Computed values

CuInNi₂ (P4/mmm) | DFT-PBEsol | electron-phonon resistivity at 300 K: 7.5 μΩ-cm
Sn3PbS8 (P422) | hybrid DFT (HSE06) (remark: doubtful: it includes the strain energy of another functional's geometry) | formation energy per atom: -0.19 eV/atom
Nb2Ni2SiGe (Imma) | MACE-MPA-0 (machine-learned potential) | aggregate shear-wave velocity V_S: 3.236 km/s | Debye temperature (elastic): 445.4 K
Cr2Zn (I4/mmm) | hybrid DFT (HSE06) (remark: not the ground state; doubtful; without LO-TO splitting) | highest optical phonon frequency at Γ: 335 cm-1
As₂Ba₄BrH (R-3m), (0001) in-plane biaxial strain of -1.5% | hybrid DFT (HSE06) | calculated direct gap E_g,dir: 1.892 eV | strain energy: 2.514 meV per atom | average in-plane normal stress (+ tensile, − compressive): -0.763 GPa
Sn3VS7Te (P3m1) | rVV10 | magnetic moment: 0.10 Bohr magnetons per atom
MgO₂Zn (P3m1), uniaxial ε_[0001] = +4.5%, ε_⊥ = 0 | MACE-MPA-0 (machine-learned potential) | strain energy: 13.27 meV per atom | σ (uniaxial, tension positive): 7.602 GPa
AlMo₄ (I4/m) | EAM (force field) | volume: 16.0 Å³ per atom
N₂TiY (R-3m) | HSE03 | density of states within about 0.2 eV of the Fermi energy: 0.264 states/eV per atom | mean Fermi velocity ⟨v_F⟩: 6.956 10⁵ m/s
AlNiSn (F-43m) | PET-OMat-S (machine-learned potential) | B_0: 102 GPa
Bi₂Pb₃Se₆ (R-3m) | rev-vdW-DF2 | stiffness matrix element C13: 28.40 GPa | stiffness matrix element C33: 53.44 GPa | stiffness matrix element C44: 32.81 GPa | isotropic Poisson ratio (VRH): 0.249
TaW2Nb (Pm) | DFT (r2SCAN) | calculated bandgap energy: 0.00 eV